At the MS0 level, a neutral V<sub>Ti</sub> center (site 4 of 4) in Ti<sub>4</sub>NbAl<sub>11</sub> [P4mm, no. 99] (64-atom supercell, referenced to the pure elements) (remark: doubtful: it includes the strain energy of another functional's geometry) shows a ΔE<sub>f</sub> of 1.98 eV.

According to PBEsol, a neutral In<sub>Ga</sub> center (site 1 of 3) in ScIn<sub>2</sub>Ga<sub>3</sub>N<sub>6</sub> [Cm, no. 8] (36-atom supercell, referenced to the pure elements) has a ΔE<sub>f</sub> of 1.20 eV.

At the r2SCAN level, a neutral Ge<sub>Zn</sub> center (5-fold site) in Sr<sub>2</sub>Zn<sub>3</sub>Ga<sub>4</sub>Ge [P-4m2, no. 115] (30-atom supercell, referenced to the pure elements) shows a ΔE<sub>f</sub> of -0.05 eV.

According to r2SCAN, a neutral V<sub>Cd</sub> center in LaPdCd [P31m, no. 157] (27-atom supercell, referenced to the pure elements) has a ΔE<sub>f</sub> of 1.51 eV.

According to HSE06+D3(BJ), a neutral V<sub>W</sub> center (next to 6 Se) in W<sub>3</sub>MoSSe<sub>7</sub> [Cm, no. 8] (24-atom supercell, referenced to the pure elements) (remark: doubtful: it includes the strain energy of another functional's geometry) has a ΔE<sub>f</sub> of 5.55 eV.

At the PBEsol level, a neutral V<sub>Zn</sub> center (site 2 of 4) in Cd<sub>2</sub>Zn<sub>4</sub>S<sub>3</sub>Se<sub>3</sub> [Pm, no. 6] (24-atom supercell, referenced to the pure elements) shows a ΔE<sub>f</sub> of 3.49 eV.

At the HSE06 level, a neutral V<sub>Ta</sub> center in TiTaMo<sub>2</sub> [P4/mmm, no. 123] (32-atom supercell, referenced to the pure elements) (remark: doubtful: it includes the strain energy of another functional's geometry) shows a ΔE<sub>f</sub> of 3.48 eV.

According to r2SCAN, a neutral V<sub>N</sub> center (site 4 of 5) in In<sub>4</sub>Ga<sub>2</sub>N<sub>5</sub>As [P1, no. 1] (24-atom supercell, referenced to the pure elements) has a ΔE<sub>f</sub> of 1.16 eV.

At the r2SCAN level, a neutral O<sub>i</sub> center in L12 CrNi<sub>3</sub> [Pm-3m, no. 221] (32-atom supercell, Cr-rich conditions) shows a ΔE<sub>f</sub> of 0.74 eV.

At the PET-OMAD-S (machine-learned potential) level, a neutral V<sub>Si</sub> center (site 2 of 8) in GeSi<sub>8</sub>C [Imm2, no. 44] (50-atom supercell, referenced to the pure elements) shows a ΔE<sub>f</sub> of 1.77 eV.

According to rev-vdW-DF2, a neutral V<sub>Cd</sub> center (site 3 of 6) in Cd<sub>2</sub>SeTe [Pmm2, no. 25] (24-atom supercell, referenced to the pure elements) (remark: doubtful: it includes the strain energy of another functional's geometry) has a ΔE<sub>f</sub> of 2.32 eV.

At the PBEsol level, a neutral Rh-on-Si antisite in Zr2Rh3Si [R-3m] (24-atom cell, from the pure elements) shows a ΔE<sub>f</sub> of 1.92 eV.

According to PBEsol, a neutral Al<sub>In</sub> center (next to 2 N and 2 P) in In<sub>2</sub>Al<sub>2</sub>N<sub>3</sub>P [Pm, no. 6] (biaxially strained by -2.4% in the (001) plane (ordered-cell indices), supercell of 32 atoms, chemical potentials of the pure elements) has a ΔE<sub>f</sub> of -3.02 eV.

At the r2SCAN level, a neutral vanadium-on-Mo antisite defect in V<sub>2</sub>MoCr [P4/mmm, no. 123] (32-atom supercell, referenced to the pure elements) shows a ΔE<sub>f</sub> of 0.13 eV.

At the r2SCAN+D3(BJ) level, a neutral Hf vacancy (next to 2 S and 4 Se) in Hf3ZrS2Se6 [P1] (36-atom cell, from the pure elements) shows a ΔE<sub>f</sub> of 7.90 eV.

At the PBEsol level, a neutral Sc<sub>Al</sub> center in ScZnGaAl [Pmmm, no. 47] (32-atom supercell, referenced to the pure elements) shows a ΔE<sub>f</sub> of 0.58 eV.

At the MACE-MPA-0 (machine-learned potential) level, a neutral V<sub>Fe</sub> center (13-fold site) in Th2Zn17-type Y<sub>2</sub>Fe<sub>17</sub> (38-atom supercell, Y-rich conditions) shows a ΔE<sub>f</sub> of 1.84 eV.

According to SCAN+rVV10, a neutral Ni<sub>i</sub> center in Zr<sub>2</sub>TiPd<sub>2</sub>Ni<sub>2</sub>As<sub>4</sub> [P1, no. 1] (33-atom supercell, referenced to the pure elements) (remark: doubtful: it includes the strain energy of another functional's geometry) has a ΔE<sub>f</sub> of 0.14 eV.

According to r2SCAN, a neutral Cu<sub>Au</sub> center (site 1 of 5) in MnAu<sub>12</sub>Cu<sub>3</sub> [P4/mmm, no. 123] (32-atom supercell, referenced to the pure elements) has a ΔE<sub>f</sub> of 0.21 eV.

At the vdW-DF3-opt2 level, a neutral B<sub>i</sub> center in Ca<sub>4</sub>Cu [P-1, no. 2] (30-atom supercell, Cu-rich conditions) (remark: doubtful: it includes the strain energy of another functional's geometry) shows a ΔE<sub>f</sub> of 0.93 eV.

At the r2SCAN+rVV10 level, a neutral Zn<sub>In</sub> center in Mg<sub>5</sub>ZnIn<sub>2</sub> [C2/m, no. 12] (32-atom supercell, referenced to the pure elements) shows a ΔE<sub>f</sub> of 0.27 eV.

At the r2SCAN level, a neutral V<sub>Zn</sub> center (site 1 of 3) in Mg<sub>2</sub>Zn<sub>3</sub>S<sub>4</sub>Se [Imm2, no. 44] (30-atom supercell, referenced to the pure elements) shows a ΔE<sub>f</sub> of 4.56 eV.

According to PET-MAD-S 1.6 (machine-learned potential), a neutral V<sub>Au</sub> center in Ta<sub>4</sub>AuSiC<sub>2</sub> [P-6m2, no. 187] (32-atom supercell, referenced to the pure elements) has a ΔE<sub>f</sub> of 2.27 eV.

At the rSCAN level, a neutral Lu vacancy in KLuO2 [R-3m] (28-atom cell, from the pure elements) (remark: doubtful: it includes the strain energy of another functional's geometry) shows a ΔE<sub>f</sub> of 13.27 eV.

At the r2SCAN-L level, a neutral V<sub>Ca</sub> center (14-fold site) in Ca<sub>3</sub>Au<sub>4</sub>Sn [R-3m, no. 166] (32-atom supercell, referenced to the pure elements) (remark: doubtful: it includes the strain energy of another functional's geometry) shows a ΔE<sub>f</sub> of 1.98 eV.

At the r2SCAN level, a neutral vanadium-on-Mo antisite defect (next to 1 V and 7 W) in VW<sub>5</sub>Mo<sub>6</sub> [Immm, no. 71] (24-atom supercell, referenced to the pure elements) shows a ΔE<sub>f</sub> of -0.27 eV.

At the PET-OMat-S (machine-learned potential) level, a neutral V<sub>Co</sub> center (6-fold site) in NbCo<sub>5</sub> [F-43m, no. 216] (24-atom supercell, Nb-rich conditions) shows a ΔE<sub>f</sub> of 1.13 eV.

At the PBEsol level, a neutral V<sub>Co</sub> center (next to 5 Ga and 3 Mn) in MnCo<sub>3</sub>Ga<sub>2</sub> [P-3m1, no. 164] (36-atom supercell, referenced to the pure elements) shows a ΔE<sub>f</sub> of 0.88 eV.

At the r2SCAN level, a neutral V<sub>Zr</sub> center in Zr<sub>6</sub>Ti<sub>12</sub>O [R-3m, no. 166] (38-atom supercell, referenced to the pure elements) shows a ΔE<sub>f</sub> of 2.46 eV.

According to LDA, a neutral Al<sub>C</sub> center in Al<sub>2</sub>C [P6<sub>3</sub>/mmc, no. 194] (54-atom supercell, C-rich conditions) (remark: doubtful: it includes the strain energy of another functional's geometry) has a ΔE<sub>f</sub> of 5.27 eV.

According to PET-OMat-S (machine-learned potential), a neutral Sc vacancy (site 1 of 2) in Sc3Mn2PdGe3 [Amm2] (36-atom cell, from the pure elements) (remark: not the ground state) has a ΔE<sub>f</sub> of 3.20 eV.

At the HSE06 level, a neutral Na vacancy in NaSO2Br [P21/m] (30-atom cell, from the pure elements) (remark: doubtful: it includes the strain energy of another functional's geometry) shows a ΔE<sub>f</sub> of 4.66 eV.